monoclinic HfO2 (P21/c), Lu on Hf's site next to a vacancy of O, on the O site with 3 Hf neighbours at a mean 2.08 Å, net spin 0 μB at charge +1 and 1 μB at charge 0, in a metastable form at charge 0 by HSE06 + one-dimensional multiphonon theory (remark: from an extrapolated curve; near or past the s-wave limit, so it only shows fast capture; such values missed their lab check badly, and real capture can be far faster) → electron trapping cross-section at 300 K, direct multiphonon mechanism, trap charge +1 before capture 2.1e-14 cm², electron trapping cross-section at 150 K, direct multiphonon mechanism, trap charge +1 before capture 2.9e-14 cm², electron trapping cross-section at 450 K, direct multiphonon mechanism, trap charge +1 before capture 1.7e-14 cm², electron trapping coefficient at 300 K via direct multiphonon emission, trap charge state +1 prior to capture 1.9e-07 cm³/s, Eσ for electron capture near 300 K, initial charge state q = +1 -0.01 eV